Computed values

| compound | symmetry | case | method | remark | result |
|---|---|---|---|---|---|
| bixbyite dysprosium sesquioxide | - | Ir substituting for Dy, 8a site, CN = 6 (O), d$_{avg}$ = 2.28 Å | r²SCAN | this charge state isn't settled | nearest-neighbour Ir–O distance, charge state -4 2.06 Å; distance of the Ir atom from the lattice site, charge -4 1.41 Å |
| MgAl2O4 spinel | Fd-3m | Ir on Mg's site | DD-RSH-CAM | this charge state isn't settled | nearest-neighbour Ir–O distance, charge state +5 1.77 Å; distance of the Ir atom from the lattice site, charge +5 0.01 Å |
| rhombohedral Pb$_{2}$ZrTiO$_{6}$ (lead zirconate titanate 50/50) | R3m, no. 160 | Ir substituting for Ti | HSE | - | nearest-neighbour Ir–O distance, charge state +5 1.84 Å; distance of the Ir atom from the lattice site, charge +5 0.13 Å; nearest-neighbour Ir–O distance, charge state +3 1.84 Å; distance of the Ir atom from the lattice site, charge +3 0.15 Å; nearest-neighbour Ir–O distance, charge state +2 1.88 Å; distance of the Ir atom from the lattice site, charge +2 0.16 Å |